formula	space group	functional	density of states within about 0.2 eV of the Fermi level [states/eV per atom]	mean Fermi velocity [10⁵ m/s]
AgAl	P63/mmc	MS2	0.308	8.933